First-principles data

AcLi2Pd3 in P6/mmm was studied in r²SCAN, harmonic, where its r2SCAN frequency of the lowest optical mode at Γ (negative values denote imaginary frequencies) equals 28 1/cm, its highest Γ-point phonon frequency without LO-TO splitting (r2SCAN) equals 446 1/cm, its lowest cell-doubling phonon frequency (r2SCAN, negative if imaginary) equals 16 1/cm, its largest imaginary phonon frequency (r2SCAN, given as negative, 0 if none) equals 0 1/cm, its maximum phonon frequency (r2SCAN) equals 454 1/cm and its average phonon frequency ⟨ω⟩ calculated with r2SCAN equals 191 1/cm. Within r²SCAN, harmonic, Hf2NZn in P63/mmc is found to have a r2SCAN frequency of the lowest optical mode at Γ (negative values denote imaginary frequencies) of 48 1/cm, a highest Γ-point phonon frequency without LO-TO splitting (r2SCAN) of 542 1/cm, a lowest cell-doubling phonon frequency (r2SCAN, negative if imaginary) of 31 1/cm, a largest imaginary phonon frequency (r2SCAN, given as negative, 0 if none) of 0 1/cm, a maximum phonon frequency (r2SCAN) of 557 1/cm and an average phonon frequency ⟨ω⟩ calculated with r2SCAN of 226 1/cm.